Compound	Symmetry	Case	Method	Remark	Result	measured
Ba2Cu3S5	Cmmm	+3% biaxial strain in the (001) plane	PET-MAD-S 1.6 (machine-learned potential)	-	average volume per atom 24.9 Å³/atom	-
ordered Cd0.75Hg0.25Pt	I4/mmm, #139	-	HSE06	-	density of states within about 0.2 eV of the Fermi energy 0.197 states/eV per atom; Hill shear modulus 56.15 GPa; Hill-averaged Young's modulus 150.3 GPa; c11 208.2 GPa; c12 117.3 GPa; c13 134.0 GPa	-
Li2Ba2ZrS5	C2/m, #12	-1% biaxial strain in the (001) plane	r²SCAN	-	longest Zr–X distance (X = first-shell neighbor) 2.651 Å; strain perpendicular to the (001) plane 0.934 %	-
SrAg2GeP	I4mm, #107	-	PBEsol	-	bulk modulus K 75 GPa	-
TaSnS3Te	P3m1, #156	-	r²SCAN+D3(BJ)	-	lowest zone-center optical phonon frequency (negative if imaginary) 12.91 cm⁻¹	-
Ta2PtCu3	R-3m, #166	-	HSE06	-	ΔH_f -0.02 eV per atom	-
cinnabar CdTe	P3121	-	LDA	doubtful: the gap is so narrow that the bands may be crossed or inverted	calculated min. direct gap 0.206 eV	CdTe (zinc blende, F-43m): band gap = 1.5 eV
ordered BeSe0.25Te0.75	P-4m2, #115	at 2 GPa	PET-OMAD-S (machine-learned potential)	-	average volume per atom 20.1 Å³/atom	-